Calculated properties

Task: estimate the r²SCAN result for Pd6InBBi in P-6 (on the lattice of Pd6AlBBi).
Answer: ⟨d_NN⟩ 2.486 Å and mean In-site bond distance (CN = 11) 2.792 Å